Computed values

formula  symmetry  method  density of states within about 0.4 eV of the Fermi energy [states/eV per atom]
Ni5Al3  Cmmm, No. 65  r2SCAN+rVV10  0.436